Simulation summary

r²SCAN, by a search for non-collinear orders predicts that tetragonal Fe5 Ir2 Mn1 (P4/mmm) has a total magnetic moment allowing for noncollinear order of 10.99 μB per formula unit. r²SCAN, by a search for non-collinear orders predicts that cubic O16 V13 (I-43m) has a total magnetic moment allowing for noncollinear order of 0.00 μB per formula unit. r²SCAN, by a search for non-collinear orders gives orthorhombic Ge1 Mn1 Y1 (Pnma) a total magnetic moment allowing for noncollinear order of 0.00 μB per formula unit. r²SCAN, by a search for non-collinear orders gives cubic Ga1 Mn3 N1 (Pm-3m) a total magnetic moment allowing for noncollinear order of 0.00 μB per formula unit. r²SCAN, by a search for non-collinear orders gives tetragonal Au2 Co3 Ta4 (I4/mmm) a total magnetic moment allowing for noncollinear order of 5.67 μB per formula unit. r²SCAN, by a search for non-collinear orders predicts that cubic Ba3 La1 O12 Ru2 Ta2 (Pn-3m) has a total magnetic moment allowing for noncollinear order of 1.00 μB per formula unit.